Calculated properties

- Y2Ge2Bi in #127, V_Ge^{0}, supercell size: 30 atoms, reference: pure elements: HSE06 (remark: doubtful: it includes the strain energy of another functional's geometry) energy of formation 0.7 eV
- Rh3Pd in I4/mmm, neutral Pd vacancy, 32-atom cell, Pd-rich: PBEsol (remark: doubtful) energy of formation 1.8 eV
- Ba2Ir3O8 in #12, Ir_i^{0}, supercell size: 26 atoms, reference: pure elements: PBEsol energy of formation 4.0 eV
- MgGaAlO4 in C2/m, neutral O vacancy (next to 3 Ga and 2 Mg), 42-atom cell, from the pure elements: HSE06 (remark: doubtful: it includes the strain energy of another functional's geometry) energy of formation 5.2 eV